At the r2SCAN level, HfMgSc [P4/nmm] shows an interband ε2 (3 eV) of 13 and an interband ε2 (5 eV) of 5.1.
According to r2SCAN, Ag₃InY₄ [R3̄m] has a states at the Fermi level of 0.72 per eV per atom.
At the r²SCAN+rVV10 level, CS₃Tl₂ [C2/c] shows a distance to the next valence band of 0.00 eV.
At the r2SCAN level, C₄HgMnN₄Se₄ [I4̄] shows a mean Bader basin volume (Hg) of 25.7 Å³, a mean Bader basin volume (Mn) of 13.1 Å³, a mean Bader basin volume (C) of 12.1 Å³, a mean Bader basin volume (N) of 21.7 Å³ and a mean Bader basin volume (Se) of 34.8 Å³.